Q: What does r2SCAN+U give for NiF<sub>3</sub> (R-3) (for T = 300 K)?
A: The lattice thermal conductivity within one 100 nm grain (a) is 7.1 W/(m K), the lattice thermal conductivity within one 100 nm grain (b) is 7.1 W/(m K) and the lattice thermal conductivity within one 100 nm grain (c) is 9.7 W/(m K).